First-principles data

a cubic ZrRu(100)/orthorhombic Cu₃PSe₄(110) junction was studied in r2SCAN+rVV10, where its minimum distance across the interface d_min equals 2.56 Å and its interfacial dipole equals -0.247 eV.

Within r2SCAN+rVV10, a tetragonal HfSiS(001)/cubic InP(110) junction is found to have a minimum distance across the interface d_min of 3.28 Å and an interfacial dipole of 0.0402 eV.

Within r2SCAN+rVV10, a cubic Ag(111)/orthorhombic ScAlN₂(110) [wurtzite (10-10)] junction, lattice match 4 is found to have a minimum distance across the interface d_min of 2.27 Å and an interfacial dipole of 1.34 eV.

Within r2SCAN+rVV10, a cubic VN(100)/cubic PbS(100) junction, lattice match 2 is found to have a minimum distance across the interface d_min of 2.98 Å and an interfacial dipole of -0.0425 eV.

Within r2SCAN+rVV10, P-6m2 MoP(0001) on P21/m PbTi3O7(001) is found to have a minimum distance across the interface d_min of 1.96 Å and an interfacial dipole of -0.289 eV.

Fm-3m Cu(110) on Ia-3 Lu2O3(110) was studied in r2SCAN+rVV10, where its minimum distance across the interface d_min equals 1.92 Å and its interfacial dipole equals 2.10 eV.

Within r2SCAN+rVV10, an orthorhombic TaB(001)/rhombohedral SnSb₂Te₄(0001) junction is found to have a minimum distance across the interface d_min of 2.28 Å and an interfacial dipole of -0.731 eV.

Within r2SCAN+rVV10, Fd-3m C(110) on Pbam PbZrO3(100), fit 2 is found to have a minimum distance across the interface d_min of 1.42 Å.

a cubic Pt(110)/cubic GaAs(110) junction was studied in r2SCAN+rVV10, where its minimum distance across the interface d_min equals 2.36 Å and its interfacial dipole equals 0.669 eV.

Within r2SCAN+rVV10, a cubic Ta(110)/monoclinic AlGa₃N₄(010) [wurtzite (11-20)] junction is found to have a minimum distance across the interface d_min of 2.06 Å and an interfacial dipole of 0.920 eV.

a trigonal Co₂AlSi₂(112̄0)/hexagonal MoS₂(0001) junction was studied in r2SCAN+rVV10, where its minimum distance across the interface d_min equals 2.17 Å and its interfacial dipole equals 0.185 eV.

Within r2SCAN+rVV10, a hexagonal SrAg₅(101̄0)/monoclinic Al₂O₃(100) junction is found to have a minimum distance across the interface d_min of 2.67 Å and an interfacial dipole of 0.169 eV.